Simulation summary

Formula	Case	Method	Remark	Bader atomic charge q(I) in the electronic ground state [e]	Final-state Bader charge of I, including the core-hole charge [e]	Gain in QTAIM electron population of the adsorbate due to the core hole (exaggerates the charge transfer)
adsorbate-free Pd(111)	I atom (bonded to 3 Pd of the surface; one of 2 alike) of reacted SiH2I2 (split into SiH (on Pd), H (on Pd) and 2 × I (on Pd)), 0.95 nm⁻² coverage	r2SCAN on r2SCAN+rVV10 geometries	other products may be lower	-0.06	0.12	0.87